Computed values

ordered Hg$_{0.125}$Zn$_{0.875}$SnAs$_2$ (103) (space group I$\bar{4}$) by DFT-r2SCAN (remark: may be polar) -> surface energy per unit area 0.74 J/m²